Calculated properties

## orthorhombic ordered Zr0.25Ti0.75O2 (space group Cmmm, #65), [100]–[010] shear strain: +4.5%
DFT (LDA) results
mean NN distance: 1.946 angstrom
distance from oxygen to the closest atom in its first coordination shell: 1.918 angstrom
maximum first-shell bond length around oxygen: 2.061 angstrom

## monoclinic Ni3CdO4 (space group C2/m, #12), [100]–[001] shear strain: +0.75%
DFT-PBEsol results
mean NN distance: 2.080 angstrom
distance from nickel to the closest atom in its first coordination shell: 2.016 angstrom
maximum first-shell bond length around nickel: 2.160 angstrom

## rhombohedral ordered Ga0.5Al1.5O3 (space group R3, #146), lattice fixed to that of ScAl3O6
DFT-PBEsol results
mean NN distance: 1.903 angstrom
mean Ga-site bond distance (CN = 6): 2.031 angstrom

## rhombohedral Al2O3 (space group R-3, #148), [1-100]–[0001] shear strain: +1.5%
DFT-PBEsol results
mean NN distance: 1.859 angstrom
distance from oxygen to the closest atom in its first coordination shell: 1.843 angstrom
maximum first-shell bond length around oxygen: 2.025 angstrom